{"compound": "AlN", "system": "C at an interstitial site, charge state +2, free-carrier scattering neglected, defect concentration 1 × 10²⁰ cm⁻³, directionally averaged", "method": "r2SCAN + T-matrix and Boltzmann transport", "remark": "this method missed its lab check on dopants that give free carriers; the defect's scattering is probably a little low", "phonon thermal conductivity at 200 K [W/(m·K)]": 155, "phonon thermal conductivity at 400 K [W/(m·K)]": 91.3, "phonon thermal conductivity at 600 K [W/(m·K)]": 67.9}
{"compound": "corundum (Al₂O₃)", "system": "C at an interstitial site, charge state +4, free-carrier scattering neglected, defect concentration 1 × 10²⁰ cm⁻³, directionally averaged", "method": "PBEsol (partly with r2SCAN force constants) + T-matrix and Boltzmann transport", "remark": "the same calculation in r2SCAN missed its lab check on dopants that give free carriers; the defect's scattering is probably a little low", "phonon thermal conductivity at 200 K [W/(m·K)]": 46.3, "phonon thermal conductivity at 400 K [W/(m·K)]": 20.2, "phonon thermal conductivity at 600 K [W/(m·K)]": 13.8}
{"compound": "monoclinic HfO₂", "space_group": "P2₁/c", "system": "substitutional Al impurity at the Hf site, charge state -1, free-carrier scattering neglected, defect concentration 1 × 10²⁰ cm⁻³, directionally averaged", "method": "r2SCAN + T-matrix and Boltzmann transport", "remark": "this method missed its lab check on dopants that give free carriers; the defect's scattering is probably a little low; the host's anharmonic force constants fit less well than usual", "phonon thermal conductivity at 200 K [W/(m·K)]": 16.7, "phonon thermal conductivity at 400 K [W/(m·K)]": 8.50, "phonon thermal conductivity at 600 K [W/(m·K)]": 5.90}
{"compound": "diamond cubic Si", "space_group": "Fd-3m", "system": "O on Si's site, charge -1, 1 unpaired electron, O relaxed off the site, like an interstitial beside a vacancy, no free-carrier scattering, 1e20 defects/cm³", "method": "HSE06 (partly with r2SCAN force constants) + T-matrix and Boltzmann transport", "remark": "the same calculation in r2SCAN missed its lab check on dopants that give free carriers; leaves out scattering by the defect's spin or reorientation; from a small supercell, whose images affect the defect strongly", "phonon thermal conductivity at 200 K [W/(m·K)]": 94.1, "phonon thermal conductivity at 400 K [W/(m·K)]": 53.2, "phonon thermal conductivity at 600 K [W/(m·K)]": 38.8}
{"compound": "cubic BAs", "space_group": "F-43m", "system": "interstitial N, charge -1, no free-carrier scattering, 1e20 defects/cm³", "method": "PBEsol (partly with r2SCAN force constants) + T-matrix and Boltzmann transport", "remark": "the same calculation in r2SCAN missed its lab check on dopants that give free carriers; from a small supercell, whose images affect the defect strongly; rough, as an atom is too loosely held to be harmonic; rough, as it relaxed to another structure than r2SCAN's; that move may be an artifact of one k-point; rough, as its distortion may be an artifact of one k-point", "phonon thermal conductivity at 200 K [W/(m·K)]": 252, "phonon thermal conductivity at 400 K [W/(m·K)]": 159, "phonon thermal conductivity at 600 K [W/(m·K)]": 125}
{"compound": "diamond-cubic Ge", "space_group": "Fd-3m", "system": "interstitial Si, neutral, 1e20 defects/cm³", "method": "PBEsol (partly with r2SCAN force constants) + T-matrix and Boltzmann transport", "remark": "the same calculation in r2SCAN missed its lab check; from a small supercell, whose images affect the defect strongly; the host's gap nearly or wholly closes in this functional", "phonon thermal conductivity at 200 K [W/(m·K)]": 38.5, "phonon thermal conductivity at 400 K [W/(m·K)]": 21.9, "phonon thermal conductivity at 600 K [W/(m·K)]": 15.3}
{"compound": "β-SiC", "system": "Ta at an interstitial site, [defect] = 1×10²⁰ cm⁻³, q = +3, ignoring scattering from mobile carriers", "method": "r2SCAN + T-matrix and Boltzmann transport", "remark": "this method missed its lab check on dopants that give free carriers; the defect's scattering is probably a little low; may not be converged in the phonon mesh", "phonon thermal conductivity at 200 K [W/(m·K)]": 134, "phonon thermal conductivity at 400 K [W/(m·K)]": 100, "phonon thermal conductivity at 600 K [W/(m·K)]": 80.7}
{"compound": "GaP", "system": "substitutional Ta impurity at the Ga site, 1×10^20 uncharged defects per cm³, each with 2 unpaired electrons", "method": "PBEsol (partly with r2SCAN force constants) + T-matrix and Boltzmann transport", "remark": "the same calculation in r2SCAN missed its lab check; leaves out scattering by the defect's spin or reorientation; from a small supercell, whose images affect the defect strongly", "phonon thermal conductivity at 200 K [W/(m·K)]": 47.0, "phonon thermal conductivity at 400 K [W/(m·K)]": 26.6, "phonon thermal conductivity at 600 K [W/(m·K)]": 19.0}
{"compound": "GaAs", "system": "substitutional P impurity at the As site, defect conc. 1E20/cm³, charge 0", "method": "r2SCAN + T-matrix and Boltzmann transport", "remark": "this method missed its lab check", "phonon thermal conductivity at 200 K [W/(m·K)]": 57.3, "phonon thermal conductivity at 400 K [W/(m·K)]": 27.5, "phonon thermal conductivity at 600 K [W/(m·K)]": 17.7}
{"compound": "AlSb", "system": "substitutional N impurity at the Sb site, defect conc. 1E20/cm³, charge 0", "method": "r2SCAN + T-matrix and Boltzmann transport", "remark": "this method missed its lab check", "phonon thermal conductivity at 200 K [W/(m·K)]": 34.9, "phonon thermal conductivity at 400 K [W/(m·K)]": 20.1, "phonon thermal conductivity at 600 K [W/(m·K)]": 14.5}
{"compound": "wurtzite BeO", "space_group": "P6₃mc", "system": "substitutional In impurity at the Be site, charge state -1, free-carrier scattering neglected, defect concentration 1 × 10²⁰ cm⁻³, directionally averaged", "method": "r2SCAN + T-matrix and Boltzmann transport", "remark": "this method missed its lab check on dopants that give free carriers; the defect's scattering is probably a little low", "phonon thermal conductivity at 200 K [W/(m·K)]": 114, "phonon thermal conductivity at 400 K [W/(m·K)]": 89.3, "phonon thermal conductivity at 600 K [W/(m·K)]": 70.5}
{"compound": "β-Si₃N₄", "system": "substitutional P impurity at the Si site, charge state -1, off-site P (interstitial–vacancy-like), free-carrier scattering neglected, defect concentration 1×10²⁰ cm⁻³, directionally averaged", "method": "HSE06 (partly with r2SCAN force constants) + T-matrix and Boltzmann transport", "remark": "the same calculation in r2SCAN missed its lab check on dopants that give free carriers; the defect's scattering is probably a little low; this method makes the pure crystal's conductivity far too high", "phonon thermal conductivity at 200 K [W/(m·K)]": 169, "phonon thermal conductivity at 400 K [W/(m·K)]": 85.7, "phonon thermal conductivity at 600 K [W/(m·K)]": 58.6}
{"compound": "β-Ga₂O₃", "space_group": "C2/m", "system": "substitutional Si impurity at the Ga site, Ga_tet site, +1 charge state, n_def = 1×10²⁰ cm⁻³, scattering by free carriers not included, isotropic average", "method": "HSE06 (partly with r2SCAN force constants) + T-matrix and Boltzmann transport", "remark": "the same calculation in r2SCAN missed its lab check on dopants that give free carriers; the defect's scattering is probably a little low", "phonon thermal conductivity at 200 K [W/(m·K)]": 22.9, "phonon thermal conductivity at 400 K [W/(m·K)]": 10.8, "phonon thermal conductivity at 600 K [W/(m·K)]": 7.17}
{"compound": "diamond (C)", "system": "N at an interstitial site, [defect] = 1×10²⁰ cm⁻³, q = +1, ignoring scattering from mobile carriers", "method": "HSE06 (partly with r2SCAN force constants) + T-matrix and Boltzmann transport", "remark": "the same calculation in r2SCAN missed its lab check on dopants that give free carriers; from a small supercell, whose images affect the defect strongly", "phonon thermal conductivity at 200 K [W/(m·K)]": 1000, "phonon thermal conductivity at 400 K [W/(m·K)]": 497, "phonon thermal conductivity at 600 K [W/(m·K)]": 432}
{"compound": "AlAs", "system": "substitutional O impurity at the As site, off-centre O configuration, q = -1, n_def = 1 × 10^20 cm^-3, phonon–electron scattering omitted", "method": "PBEsol (partly with r2SCAN force constants) + T-matrix and Boltzmann transport", "remark": "the same calculation in r2SCAN missed its lab check on dopants that give free carriers; the defect's scattering is probably a little low", "phonon thermal conductivity at 200 K [W/(m·K)]": 36.8, "phonon thermal conductivity at 400 K [W/(m·K)]": 22.2, "phonon thermal conductivity at 600 K [W/(m·K)]": 16.2}
{"compound": "bixbyite In2O3", "space_group": "Ia-3", "method": "HSE06 (partly with r2SCAN force constants) + Boltzmann transport (3- and 4-phonon and isotope scattering)", "remark": "not checked against measurements", "phonon thermal conductivity at 200 K [W/(m·K)]": 22.0, "phonon thermal conductivity at room temperature [W/(m·K)]": 12.8, "phonon thermal conductivity at 400 K [W/(m·K)]": 9.23, "phonon thermal conductivity at 600 K [W/(m·K)]": 6.16, "experiment": "thermal conductivity 10 W/(m K) (300 K)"}
{"compound": "c-BN", "system": "substitutional Si impurity at the N site, [defect] = 1×10²⁰ cm⁻³, q = -1, ignoring scattering from mobile carriers", "method": "PBEsol (partly with r2SCAN force constants) + T-matrix and Boltzmann transport", "remark": "the same calculation in r2SCAN missed its lab check on dopants that give free carriers; the defect's scattering is probably a little low", "phonon thermal conductivity at 200 K [W/(m·K)]": 1000, "phonon thermal conductivity at 400 K [W/(m·K)]": 369, "phonon thermal conductivity at 600 K [W/(m·K)]": 280}
{"compound": "ZnInGaO₄", "space_group": "R3m", "system": "oxygen vacancies, ordered structure, O site coordinated by 1 Zn and 3 In, neutral charge state, defect concentration 1×10²⁰ cm⁻³, directionally averaged", "method": "r2SCAN + T-matrix and Boltzmann transport", "remark": "this method missed its lab check; the real, disordered material conducts heat much less well; a lower structure may have been missed; this charge state may not be the stable one", "phonon thermal conductivity at 200 K [W/(m·K)]": 26.6, "phonon thermal conductivity at 400 K [W/(m·K)]": 13.0, "phonon thermal conductivity at 600 K [W/(m·K)]": 8.78}
{"compound": "MgO", "system": "Cu at an interstitial site, [defect] = 1×10²⁰ cm⁻³, q = +1, ignoring scattering from mobile carriers", "method": "HSE06 (partly with r2SCAN force constants) + T-matrix and Boltzmann transport", "remark": "the same calculation in r2SCAN missed its lab check on dopants that give free carriers; the defect's scattering is probably a little low; may not be converged in the phonon mesh; rough, as an atom is too loosely held to be harmonic", "phonon thermal conductivity at 200 K [W/(m·K)]": 44.7, "phonon thermal conductivity at 400 K [W/(m·K)]": 27.0, "phonon thermal conductivity at 600 K [W/(m·K)]": 18.7}
{"compound": "InAs", "system": "F at an interstitial site, [defect] = 1×10²⁰ cm⁻³, q = -1, ignoring scattering from mobile carriers", "method": "HSE06 (partly with r2SCAN force constants) + T-matrix and Boltzmann transport", "remark": "the same calculation in r2SCAN missed its lab check on dopants that give free carriers; the defect's scattering is probably a little low", "phonon thermal conductivity at 200 K [W/(m·K)]": 26.2, "phonon thermal conductivity at 400 K [W/(m·K)]": 13.8, "phonon thermal conductivity at 600 K [W/(m·K)]": 9.16}
{"compound": "zinc-blende BP", "system": "substitutional Al impurity at the B site, defect conc. 1E20/cm³, charge 0", "method": "r2SCAN + T-matrix and Boltzmann transport", "remark": "this method missed its lab check", "phonon thermal conductivity at 200 K [W/(m·K)]": 387, "phonon thermal conductivity at 400 K [W/(m·K)]": 169, "phonon thermal conductivity at 600 K [W/(m·K)]": 116}
{"compound": "InP", "system": "substitutional Zr impurity at the In site, [defect] = 1×10²⁰ cm⁻³, q = +1, ignoring scattering from mobile carriers", "method": "PBEsol (partly with r2SCAN force constants) + T-matrix and Boltzmann transport", "remark": "the same calculation in r2SCAN missed its lab check on dopants that give free carriers; the defect's scattering is probably a little low", "phonon thermal conductivity at 200 K [W/(m·K)]": 31.9, "phonon thermal conductivity at 400 K [W/(m·K)]": 17.9, "phonon thermal conductivity at 600 K [W/(m·K)]": 12.1}
{"compound": "GaN", "system": "substitutional Nb impurity at the Ga site, charge state +2, free-carrier scattering neglected, defect concentration 1 × 10²⁰ cm⁻³, directionally averaged", "method": "PBEsol (partly with r2SCAN force constants) + T-matrix and Boltzmann transport", "remark": "the same calculation in r2SCAN missed its lab check on dopants that give free carriers; the defect's scattering is probably a little low; from a small supercell, whose images affect the defect strongly", "phonon thermal conductivity at 200 K [W/(m·K)]": 220, "phonon thermal conductivity at 400 K [W/(m·K)]": 108, "phonon thermal conductivity at 600 K [W/(m·K)]": 73.7}